Computed values

Compound & Symmetry & System & Functional & Result \\
\hline
CoPdAs (cobalt palladium arsenide) & #62 & (001)-oriented surface, 10.4 Å film & PBEsol & theoretical band gap 0.00 eV \\
GaAs (gallium arsenide) & #119 & Ge atom occupying an As lattice site, under +1% of biaxial strain in the (001) plane, 12.5% Ge & rSCAN & theoretical gap between filled and empty levels 0.000 eV \\